compound; space group; theory; result
ZnSi5P4; I4/m; DFT (PBEsol); "mass density 3.60 g/cm³; DOS at the Fermi level 0.37 per eV per atom"
AlHSe; P3m1; at 0 K, LDA; "maximum r_ij^S 1.86 pm/V; maximum clamped electro-optic figure of merit n³r 20.4 pm/V; max. n³r^S/ε (ε parallel to the field) 2.35 pm/V"